First-principles data

With rigid-ion Morse (force field), we obtain for BaSrZrSnO6 in I-4 (remark: doubtful: the cell and its end members may not have kept one structure) a formation energy referenced to the I4/m phases of Sr₂ZrSnO₆ and Ba₂ZrSnO₆ of 6.531 meV per atom.